| Formula | Case | Theory | Remark | Result |
|---|---|---|---|---|
| pristine TiN(100) | reaction MoO2Cl2 → MoO2Cl* + Cl* at a full inhibitor layer of benzaldehyde (bound by benzaldehyde → benzaldehyde*; 2.2 per nm²), 1.78 nm² cell, gas at 10 Pa | transition-state theory on r²SCAN+rVV10 | not checked against measurements; from a constrained structure, not a true saddle; its electronic state is in doubt; other bonds change too; the inhibitors move aside, over an unknown barrier; with estimated vibrations | common logarithm of the rate coefficient for the reverse process (per second) at 400 °C 6.2 |
| Mo(110) (clean surface) | reaction C5H9O* → C4H9* + CO* at a full inhibitor layer of pivalic acid (bound by tBuCOOH → C5H9O* + O* + ½ H2; 2.6 per nm²), 1.54 nm² cell | transition-state theory on rev-vdW-DF2//r²SCAN+rVV10 | r2SCAN+rVV10 missed its lab check on layers' densities and losses; the products may lie far above their lowest places; with estimated vibrations | common logarithm of the rate coefficient for the reverse process (per second) at 250 °C 12.1 |